First-principles data

When AgCu₂I₂Br₂ (space group Cmm2, #35) (1:1 superlattice) is calculated with HSE06 (remark: doubtful: it includes the strain energy of another functional's geometry), the formation energy is -0.41 eV/atom. When Ba₃Ca₃S₅ (space group Cm, #8) (1:1 superlattice) is calculated with SCAN+rVV10, the DOS within ~0.4 eV of E_F is 0.335 states/eV per atom.